Formula  Space group  System  Theory  V/N [A^3/atom]
Nb2Fe  #123  -  r2SCAN meta-GGA  15.9
Ga4Al2Te3S3  #8  -  r²SCAN+rVV10  25.9
Mn2SnSb  #62  -  r2SCAN meta-GGA  21.1
Al2MoTe4  P422  -  r²SCAN+rVV10  29.9
Nb2MnFe3  P63/mmc  -  r2SCAN meta-GGA  13.8
Ag2ZnIn  #225  -  r²SCAN+rVV10  17.4
Y2FeRuC2  P42/mcm  -  DFT (PBEsol)  15.4
NiSb3O6  #2  -  r²SCAN+U+rVV10  14.7
BaTi2PdAs4  #57  -  r2SCAN meta-GGA  22.0
SrFe2Si2  I4/mmm  -  DFT (PBEsol)  16.3
TcFe2P  #82  -  r2SCAN meta-GGA  12.1
Au5Se2  #11  spin-restricted  r²SCAN+rVV10  20.8
HfRuTaO7  P21/c  -  r²SCAN+rVV10  11.6
Y4InN5  #10  -  r2SCAN meta-GGA  14.8
YMn2Si2C  P4/mmm  -  r2SCAN meta-GGA  13.8
Ni2Ge3O6(CO3)2  #12  -  r²SCAN+U  10.5